Calculated properties

La2SnO5 (P2_1/c) by DFT-HSE06 → calculated E_g^dir 3.38 eV, calculated electronic band gap E_g with SOC included 3.36 eV